At the DFT (LDA) level, Sn<sub>4</sub>S<sub>5</sub>Se<sub>3</sub> (No. 160) (-2.25% uniaxial strain along [1-100]) shows a strain-induced change in total energy of 2.891 meV atom⁻¹ and a uniaxial tensile stress (negative in compression) of -1.738 GPa.
At the SevenNet-l3i5+D3(BJ) (machine-learned potential) level, ScInAl<sub>2</sub>N<sub>4</sub> (No. 6) (+1% biaxial strain in the (100) plane) shows a strain-induced change in total energy of 2.118 meV atom⁻¹ and an average in-plane stress (tensile positive) of 2.694 GPa.
According to DFT-PBEsol, PbSnO<sub>3</sub> (lead metastannate) (No. 38) (+2.25% biaxial strain in the (010) plane) has a strain-induced change in total energy of 9.406 meV atom⁻¹ and an average in-plane stress (tensile positive) of 4.944 GPa.
According to PET-OMAD-S (machine-learned potential), KMgAs (No. 129) (-1.5% biaxial strain in the (100) plane) has a strain-induced change in total energy of 2.434 meV atom⁻¹ and an average in-plane stress (tensile positive) of -1.023 GPa.